First-principles data

| crystal | case | method | remark | log10 of the reaction probability per collision from the gas (300 °C, if the layer doesn't block it) |
|---|---|---|---|---|
| HCOOH* → HCO* + OH* over Ru(10-15) precovered with 1,3-cyclohexadiene at 1.2 nm⁻² | 1.69 nm² cell, chd: 1,3-cyclohexadiene | harmonic transition-state theory on optB88-vdW//rev-vdW-DF2 | the same calculation in rev-vdW-DF2 missed its lab check on clean surfaces' barriers; any barrier to entering the layer is left out | 0.0 |